Simulation summary

| formula | symmetry | case | functional | result |
|---|---|---|---|---|
| titanium monosilicide(100) surface | Cmmm, No. 65 | 14.5 Å thin film | PBE | work function 3.83 eV |
| Mg3Zn2CdTe6 | P31m, No. 157 | - | PBEsol+D3 | hole mass (harmonic mean over directions) 0.276 m_e |